Electron transport in Sr₂ZrGeO₆ (Fm-3m) was studied in r²SCAN + spin-orbit coupling, where its thermopower at 600 K for a doping level of 1e+18 cm⁻³ equals -695 μV/K, its thermopower at 600 K for a doping level of 1e+19 cm⁻³ equals -497 μV/K, its thermopower at 600 K for a doping level of 1e+20 cm⁻³ equals -303 μV/K and its thermopower at 600 K for a doping level of 1e+21 cm⁻³ equals -137 μV/K.

Within r²SCAN+U, Al₃CrO₆ (R3) is found to have a spontaneous polarization of 115 μC/cm2, a ferroelectric switching barrier (upper bound) of 248 meV per atom, a potential-well depth of the polar phase (upper limit) of 63.6 meV per atom, an upper bound on the theoretical polarization switching field of 118 MV/cm and an energy of the nonpolar reference structure relative to the polar phase of 63.6 meV per atom.

Ba₃ZnSb₂O₉ (P6₃/mmc) was studied in r2SCAN, where its wavenumber of the most intense infrared band equals 651 cm-1, its infrared intensity I_IR of the strongest IR-active phonon equals 2081 km/mol, its total IR intensity equals 9680 km/mol and its ω_LO,max equals 727 cm-1.

Within r2SCAN, Ca(PF₆)F (P-1) is found to have a theoretical smallest direct gap of 8.35 eV.

zinc oxide was studied in r2SCAN, where its hole polaron coupling constant α equals 2.0 and its Fröhlich α for electrons equals 0.73.

SrYAgTe₂Se (Cmcm) was studied in r²SCAN+rVV10, where its NN Ag–Se separation equals 2.66 Å, its NN Ag–Te separation equals 2.76 Å, its NN Y–Se separation equals 2.95 Å and its NN Sr–Se separation equals 3.15 Å.

Ag3SnP7 (P21/m) was studied in r²SCAN + spin-orbit coupling (remark: The undoped crystal's own electrons and holes change the coefficient by 10 μV/K or more up to 10¹⁸ per cm³ at 600 K and up to 10¹⁹ at 900 K, and the second set's often at heavier doping and lower temperature too. Those values hang on the gap, and on giving electrons and holes the same relaxation time. r2SCAN usually makes a gap too narrow. HSE06 gives these bands a gap of 1.09 eV), where its undoped electrical conductivity over relaxation time along the best-conducting direction at 600 K equals 0.011 ×10¹⁸ per Ω m s, its undoped electrical conductivity over relaxation time along the best-conducting direction at 900 K equals 0.19 ×10¹⁸ per Ω m s, its σ_2/τ (undoped, 600 K) equals 0.0093 ×10¹⁸ per Ω m s, its σ_2/τ (undoped, 900 K) equals 0.16 ×10¹⁸ per Ω m s, its smallest principal value of intrinsic σ/τ at 600 K equals 0.0043 ×10¹⁸ per Ω m s and its smallest principal value of intrinsic σ/τ at 900 K equals 0.088 ×10¹⁸ per Ω m s.

Within r2SCAN, CaTiSi₂O₇ (C2) is found to have a wavenumber of the most intense infrared band of 856 cm-1, an infrared intensity I_IR of the strongest IR-active phonon of 2229 km/mol, a total IR intensity of 13015 km/mol and an ω_LO,max of 1106 cm-1.

Within r²SCAN + spin-orbit coupling, HfCuSiAs (P4/nmm) (remark: The undoped crystal's own electrons and holes change the coefficient by 10 μV/K or more up to 10²¹ per cm³ at 300 K, up to 10²¹ at 600 K and up to 10²¹ at 900 K, and the second set's often at heavier doping and lower temperature too. Those values, of which some even have their sign reversed, hang on the overlap, and on giving electrons and holes the same relaxation time. r2SCAN can close a real gap) is found to have an undoped a-axis Seebeck coefficient at 300 K of -6 μV/K, an undoped a-axis Seebeck coefficient at 600 K of -15 μV/K, an undoped a-axis Seebeck coefficient at 900 K of -19 μV/K, an intrinsic Seebeck coefficient along the c axis at 300 K of -1 μV/K, an intrinsic Seebeck coefficient along the c axis at 600 K of -3 μV/K and an intrinsic Seebeck coefficient along the c axis at 900 K of -5 μV/K.

Electron transport in YMoN₃ (Ama2) was studied in HSE06 + spin-orbit coupling, where its thermopower at 600 K for a doping level of 1e+18 cm⁻³ equals -611 μV/K, its thermopower at 600 K for a doping level of 1e+19 cm⁻³ equals -413 μV/K, its thermopower at 600 K for a doping level of 1e+20 cm⁻³ equals -218 μV/K and its thermopower at 600 K for a doping level of 1e+21 cm⁻³ equals -51 μV/K.

Within r2SCAN, Zn₂TaN₃ (Cmc2₁) (at T = 600 K) is found to have a lattice heat conductivity of 11 W/m·K, an isotopically pure κ_ph of 11 W/m·K, a lattice thermal conductivity including grain-boundary scattering (100 nm grains) of 6.5 W/m·K, a lattice thermal diffusivity of 3.5 mm²/s, an isochoric heat capacity Cv of 3.03 MJ/(m³ K) and a heat-capacity-weighted anharmonic linewidth (% of frequency) of 2.0.

Within r2SCAN, Ag2TeO5 (Cc) (at 300 K) is found to have a cutoff frequency for 50% of the phonon heat transport of 51 cm-1 and a cutoff frequency for 90% of the phonon heat transport of 231 cm-1.

CaCuMnTe₃ (P2₁/m) was studied in r²SCAN+rVV10, where its upper limit of the phonon spectrum equals 194 cm-1, its average phonon frequency equals 114 cm-1, its equivalent Debye temperature for the first phonon frequency moment equals 218 K, its maximum phonon gap equals 0 cm-1, its E_ZPE equals 21.2 meV per atom and its gravimetric heat capacity at constant volume (298 K) equals 0.269 J g⁻¹ K⁻¹.

Within r²SCAN + spin-orbit coupling, electron transport in Ca₂MgWN₄ (Pmn2₁) is found to have a thermopower at 900 K for a doping level of 1e+18 cm⁻³ of -740 μV/K, a thermopower at 900 K for a doping level of 1e+19 cm⁻³ of -542 μV/K, a thermopower at 900 K for a doping level of 1e+20 cm⁻³ of -345 μV/K and a thermopower at 900 K for a doping level of 1e+21 cm⁻³ of -157 μV/K.

Within r2SCAN, SrB₂S₄ (Cccm) is found to have an upper limit of the phonon spectrum of 795 cm-1, an average phonon frequency of 345 cm-1, an equivalent Debye temperature for the first phonon frequency moment of 662 K, a maximum phonon gap of 138 cm-1, an E_ZPE of 64.2 meV per atom and a gravimetric heat capacity at constant volume (298 K) of 0.567 J g⁻¹ K⁻¹.

Within r2SCAN, monoclinic Y₂MoO₆ is found to have an electronic contribution to the dielectric constant of 4.37, an ionic dielectric constant of 13.1, a refractive index of 2.09, a birefringence magnitude of 0.077, a normal-incidence reflectance below the band gap of 0.125 and an optical polarizability of 14.5 Å³ per formula unit.